Within r2SCAN+rVV10, Pca2₁ ZrO₂ with 6.25% Ce on the cation sites (epitaxially strained to the (001) plane of the polar phase at +2% biaxial strain, in its own lowest-energy orientation, single Zr₃₀Ce₂O₆₄ SQS) is found to have an effective coordination of Ce atoms of 6.7, a mean bond distance of Ce to its bonded neighbours of 2.278 Å, an effective coordination of Zr atoms of 6.6, a mean bond distance of Zr to its bonded neighbours of 2.155 Å, an effective coordination of O atoms of 3.3 and a mean bond distance of O to its bonded neighbours of 2.161 Å.